Calculated properties

r2SCAN with semicore states gives an O atom (bonded to 2 Ga and 1 Zn at 1.82 to 1.95 Å) in amorphous oxide of Ga and Zn in the atomic ratio 2:1 (pristine, quenched model 5) (remark: such values missed their lab check; a learned potential made the glass) a quadrupole coupling C_Q of ¹⁷O of 5.28 MHz. HISS predicts that V_Si near the interface of a pseudomorphic Si₀.₅Ge₀.₅ epilayer on Si(001) (4.8 Å deep on the Si side of interface 1, 4 Si bonds at the site) (remark: one site in one model; one charge is only metastable; the same calculation in HSE06 missed its lab check) has a transition level above valence band of Si0.5Ge0.5 (+1/0) of -0.05 eV. RPBE gives Au-doped Σ3 (111)[11̄0] symmetric tilt grain boundary of fcc Cu (1 solute atom per 0.66 nm²) (remark: the same calculation in r2SCAN missed its lab check) a segregation energy from a substitutional site in bulk Cu (negative if bound) (most stable site) of 0.01 eV. HSE06 on r2SCAN geometries predicts that an O atom (bonded to 1 Ga and 3 Zn; 3.38 Å from the defect) at interstitial H (charge +1; as a hydroxyl; nearest metals Ga at 2.5 Å, Ga at 2.6 Å, Ga at 2.6 Å, Zn at 2.7 Å and In at 2.8 Å) in amorphous indium gallium zinc oxide with an atomic ratio of In:Ga:Zn = 2:3:1 (remark: such values missed their lab check; a learned potential made the glass) has a quadrupole coupling C_Q of ¹⁷O of -1.45 MHz. HSE06 on r2SCAN geometries gives P63mc 4H-SiC with 1.56% substitution of Si by S (7.6×10²⁰ cm⁻³) (periodic dopant array (neutral), hexagonal site, first shell 4 C, lattice not relaxed for doping (undoped r2SCAN), Cs point group at the site, without SOC) (remark: not checked against measurements) a theoretical band gap of the undoped host of 3.136 eV. r2SCAN molecular dynamics gives the recoil ejection of H from the surface of Ge(100)-(2×1), with one H on each dimer atom (kick along the outward normal to the H atom, which has 1 H-Ge bond to the surface and is outermost, 1.28 nm² cell at 0 K) (remark: not checked against measurements) an outward kinetic energy left to the H once it has escaped (estimated after a recoil of 3.311 eV) of 0.09 eV and an outward kinetic energy left to the H once it has escaped (estimated after a recoil of 4.72 eV) of 1.52 eV. ωB97M-V//ωB97X-D3(BJ) predicts that the gas-phase abstraction Nb((CH3)3CN)(N(CH3)2)3 + CH3 → Nb((CH3)3CN)(CH3NCH2)(N(CH3)2)2 + CH4 (remark: this method missed its lab check on activation energies) has an activation enthalpy at 298 K (from separated reactants, doublet path) of 33.2 kJ/mol. r2SCAN+rVV10 predicts that F on S's site in free-standing monolayer MoSSe (Janus 2H) (remark: not checked against measurements) has a formation energy when neutral (from F2 gas and α-S) of -0.52 eV. DFT-r2SCAN gives an Ir atom occupying a Ni lattice site (Ir_Ni) in orthorhombic NiSi (Pnma, no. 62) a Bader charge of Ir of -1.93 e, a magnetic moment of Ir of 0 μB, a relaxation volume of 5.8 Å³, a shortest Ir-Si distance of 2.34 Å and a shortest Ir-Ni distance of 2.66 Å. PBEsol ΔSCF on r2SCAN+rVV10 geometries gives an Al atom (in CH3Al; bonded to C, and to 3 N of the surface) of reacted AlMe3 (split into CH3Al (on N) and 2 × CH3 (on Si)) on bare β-Si3N4(10-10) (coverage 0.76 per nm²) (remark: its lab check passed, but had no case like this; its calibration, in a metal, may not carry over; other products may be lower) a core-level Al 2p3/2 binding energy (from the vacuum level of the adsorbate-free surface, calibrated to one measured line) of 79.49 eV. r2SCAN with HSE06 band edges predicts that interstitial Pt (Ptᵢ) in luzonite Ga₀.₇₅Al₀.₂₅As (P4̄3m, no. 215) (alloy with ordered site occupancies) (remark: a lower state may be missing; such peaks were too low in GaN) has an emission peak if radiative (electron capture at charge +1) of 1.24 eV. optB88-vdW//rev-vdW-DF2 gives Co(CH₂CHCH₂)(CO)₃* → Co(CH₂CHCH)(CO)₃* + H* over Si-terminated CoSi₂(111) in the presence of 6.1 CH₂CHCH₂ per nm² (slab area 1.49 × 10⁻¹⁴ cm² per cell) (remark: the same calculation in rev-vdW-DF2 missed its lab check on clean surfaces' barriers; the surface itself rearranges; it binds differently on the clean surface) an energy of the transition state less that on the clean surface, both relative to the gas of 2.06 eV. rev-vdW-DF2 predicts that CH₂CH* → CH₂C* + H* on Si-terminated HfSi(210) (b < c < a) (remark: not checked against measurements) has a reaction energy (each species adsorbed separately) of 0.22 eV. binary-encounter-Bethe (BEB) theory on G0W0 levels//ωB97X-D3(BJ) gives gaseous InBr3(OMe2) (name: tribromo(dimethyl ether)indium) (remark: not checked against measurements) an electron-impact ionization rate coefficient (Maxwellian electrons, kT = 2 eV) of 7.4e-16 m³/s, an electron-impact ionization rate coefficient (Maxwellian electrons, kT = 3 eV) of 6e-15 m³/s, an electron-impact ionization rate coefficient (Maxwellian electrons, kT = 5 eV) of 3.8e-14 m³/s and an electron-impact ionization rate coefficient (Maxwellian electrons, kT = 10 eV) of 1.8e-13 m³/s. DFT-r2SCAN gives a Ga atom (neighbours O at 1.82, 1.85 and 1.87 Å; H at 1.54 Å; nearest metal Ga at 3.08 Å; 1.54 Å from the defect) at an O vacancy holding one H (charge +1; as H on metal; the missing O was bonded to 3 Ga; nearest metals Ga at 1.8 Å, Ga at 2.1 Å, Ga at 2.4 Å, Ga at 3.2 Å and Ga at 3.5 Å) in amorphous Ga2O3 (remark: not checked against measurements; a learned potential made the glass; without the cell's charged background, about 0.2 eV higher per unit of positive charge; with the core hole its sign may differ) an initial-state Ga 1s binding-energy shift (relative to its element's mean in the defect-free film) of 0.08 eV and an initial-state Ga 1s binding-energy shift (relative to the same atom without the defect) of -0.07 eV. r2SCAN-D4//ωB97X-D3(BJ) gives the ligand redistribution TaI₅(g) + BCl₃(g) → TaClI₄(g) + BCl₂I(g) (remark: not checked against measurements) a reaction enthalpy at 298 K of 8.1 kJ/mol. CCSD(T)//ωB97X-D3(BJ) gives the gas-phase dissociative ionization e⁻ + AsMe2(OiPr) → AsMe2⁺ + OiPr + 2 e⁻ (remark: not checked against measurements) a thermochemical threshold energy at 0 K of 11.10 eV. rev-vdW-DF2 gives chemisorbed O on stepped Rh(211) (O coverage 9.9 atoms/nm² (7 per cell), most weakly bound adatom at its most stable site, the rest staying adsorbed) a height of O above the clean surface's top atoms of 0.26 Å, a distance from O to the nearest Rh of 1.96 Å, a distance from O to the nearest other O of the layer of 2.75 Å and a Bader charge of O of -0.67 e. HISS gives substitutional carbon (C_O) with additional hydrogen near the a-Al₂O₃/a-InGa₃Zn₂O₈ heterointerface (distance from interface 1 into the amorphous InGa₃Zn₂O₈: 5.9 Å) (remark: one site in one model; a metastable level in HSE06; the glass itself may hold the carrier; the same calculation in HSE06 missed its lab check) a transition level above valence band of amorphous InGa3Zn2O8 (+2/+1) of 2.99 eV. binary-encounter-Bethe (BEB) theory on G0W0 levels//ωB97X-D3(BJ) predicts that gaseous InH2(OH) (name: dihydrido(hydroxo)indium) (remark: not checked against measurements) has a total electron-impact ionization cross section at 12 eV of 0.226 Å², a total electron-impact ionization cross section at 15 eV of 1.07 Å², a total electron-impact ionization cross section at 20 eV of 2.55 Å², a total electron-impact ionization cross section at 30 eV of 4.60 Å², a total electron-impact ionization cross section at 50 eV of 6.58 Å² and a total electron-impact ionization cross section at 70 eV of 7.15 Å². DFT-r2SCAN predicts that C at the coincidence interface of Ir(111) with N-terminated WC-type TaN(0001) (one solute atom per 1.02 nm², matched at 16:13 surface cells, rotated by 13.9°, TaN strained by 2.7% and 2.7%) (remark: not checked against measurements; an idealized interface, with no sites tried inside the TaN; the fracture surfaces are metastable) has a free-surface segregation energy from an interstitial site in bulk Ir (negative if bound) (solute on the Ir fracture surface) of -3.06 eV. DD-r2SCAN predicts that a complex of a Cd atom occupying a Ga lattice site and the Ga vacancy (Cd_Ga–V_Ga) in zinc-blende GaP (most stable configuration of each charge state) (remark: the pair may not be bound; not checked against measurements) has a relaxation volume (charge -3, Fermi level at the valence band top) of -3.2 Å³, a relaxation volume (charge -3, Fermi level at the conduction band bottom) of 5.4 Å³, a slope of the formation energy with tensile biaxial strain in the (001) plane (charge -3, Fermi level at the valence band top, minimum over orientations) of -9 meV/%, a slope of the formation energy with tensile biaxial strain in the (001) plane (charge -3, Fermi level at the valence band top, maximum over orientations) of 79 meV/%, a slope of the formation energy with tensile strain under uniaxial stress along [110] (charge -3, Fermi level at the valence band top, minimum over orientations) of -14 meV/% and a slope of the formation energy with tensile strain under uniaxial stress along [110] (charge -3, Fermi level at the valence band top, maximum over orientations) of 92 meV/%. PBEsol ΔSCF on r2SCAN+rVV10 geometries predicts that a Cl atom (in Cl4Nb; bonded to Nb) of reacted NbCl5 (split into Cl4Nb (on Hf and O) and Cl (on Hf)) on pristine monoclinic HfO₂(1̄11) (at a coverage of 0.76/nm²) (remark: not checked against measurements; other products may be lower) has a core-level Cl 2p3/2 binding-energy shift (relative to Cl bonded to Nb in gaseous NbCl5, a mean over 5 such atoms) of -1.71 eV. DFT-r2SCAN predicts that an O atom (bonded to 4 Zn; 3.26 Å from the defect) at an O vacancy (charge 0; the missing O was bonded to 2 In and 2 Zn; nearest metals In at 1.2 Å, Zn at 2.0 Å, In at 2.5 Å, Zn at 2.7 Å and Zn at 3.6 Å) in amorphous In-Zn oxide (In:Zn = 1:5) (remark: not checked against measurements; a learned potential made the glass; with the core hole its sign may differ) has an initial-state O 1s binding-energy shift (relative to its element's mean in the defect-free film) of 0.24 eV and an initial-state O 1s binding-energy shift (relative to the same atom without the defect) of -0.07 eV. DFT-HSE06 predicts that a complex of an As atom occupying a N lattice site and a Cd atom occupying a Ga lattice site (As_N–Cd_Ga) in α-GaN (most stable configuration of each charge state) (remark: not checked against measurements) has a lowest principal value of the elastic dipole (positive if it expands the crystal) (charge 0) of 22.5 eV, a middle principal value of the elastic dipole (positive if it expands the crystal) (charge 0) of 32.4 eV and a highest principal value of the elastic dipole (positive if it expands the crystal) (charge 0) of 33.4 eV. optB86b-vdW gives a ZrSSe monolayer on a GaSe monolayer in AbbA BcA stacking, with ZrSSe ordered S-Zr-Se from the bottom (anion positions in capital letters, lowest plane first, strained to remove the lattice mismatch) (remark: not checked against measurements) a theoretical band gap of 0.66 eV. optB86b-vdW on r2SCAN geometries gives Ta diffusion by exchange with a vacancy in orthorhombic MoN (Pnma, no. 62) (on the Mo site, paired with a V_Mo, axes b < c < a) (remark: not checked against measurements; the perfect host can distort, which makes this less sure; a lower path may be missing; activation energies built on it missed their lab check) a migration barrier (along [100]) of 3.15 eV, a upper bound on the migration barrier (in all three dimensions) of 3.22 eV and a top of the highest hop in which the guest moves (above the lowest guest-vacancy pair) of 2.68 eV. HSE06 on r2SCAN geometries predicts that a Ga atom (bonded to 4 O and 1 H; to 6 O without the defect; 2.13 Å from the defect) at an O vacancy holding one H (charge +1; as H on metal; the missing O was bonded to 3 Ga; nearest metals Ga at 1.8 Å, Ga at 2.3 Å, Ga at 3.1 Å, Zn at 3.1 Å and Ga at 3.5 Å) in amorphous oxide of Ga and Zn in the atomic ratio 5:1 (remark: such values missed their lab check; a learned potential made the glass; the sign means little, as η is near 1) has a quadrupole coupling C_Q of ⁷¹Ga of 17.4 MHz. optB88-vdW//rev-vdW-DF2 gives the reaction Ti(N(CH3)2)2Cl2* → Ti(CH3NCH2)(N(CH3)2)Cl2* + H* on Al-terminated Al3Ti(110) precovered with 2.9 N(CH3)2 per nm² (slab area 1.4 × 10⁻¹⁴ cm² per cell) (remark: the same calculation in rev-vdW-DF2 missed its lab check on clean surfaces' barriers; the layer rearranges into a higher form than its reference, and a lower one may exist; the program warned about an electronic state) an activation barrier from the adsorbed reactant of 1.30 eV. harmonic transition-state theory on r2SCAN+rVV10//rev-vdW-DF2 gives the reaction PtO(Cp)* → PtO* + (Cp)* on Pt(111) (remark: the same calculation in rev-vdW-DF2 missed its lab check on barriers; an adsorbate's ring lies on the surface, and has nearly left its metal) a log10 of the forward rate constant in s⁻¹ (200 °C) of 6.2, a log10 of the forward rate constant in s⁻¹ (300 °C) of 7.5 and a log10 of the forward rate constant in s⁻¹ (400 °C) of 8.4. HSE06 on r2SCAN geometries gives an O atom (bonded to 1 In and 2 Ga; to 2 In and 2 Ga without the defect; 3.40 Å from the defect) at an O vacancy (charge +2; the missing O was bonded to 3 Ga; nearest metals Ga at 2.4 Å, Ga at 2.7 Å, Ga at 2.9 Å, Ga at 3.3 Å and Ga at 3.5 Å) in amorphous indium gallium zinc oxide with an atomic ratio of In:Ga:Zn = 1:4:1 (remark: such values missed their lab check; a learned potential made the glass) a quadrupole coupling C_Q of ¹⁷O of 4.77 MHz. r2SCAN+rVV10 gives one NO molecule in non-crystalline SiO₂ of normal mass density from a bond-switching simulation (in one cell's bottleneck (nearest atom of the empty glass 2.48 Å from its center), at the TS, where the tightest contact is O···O at 2.63 Å) (remark: the glass is a bond-switching model; the search can miss sites where the gas takes an electron or reacts) a harmonic wavenumber of the guest with the glass held still (highest mode) of 1990 cm-1, a harmonic wavenumber of the guest with the glass held still (2nd highest mode) of 220 cm-1, a harmonic wavenumber of the guest with the glass held still (3rd highest mode) of 160 cm-1, a harmonic wavenumber of the guest with the glass held still (4th highest mode) of 90 cm-1 and a harmonic wavenumber of the guest with the glass held still (5th highest mode) of 70 cm-1.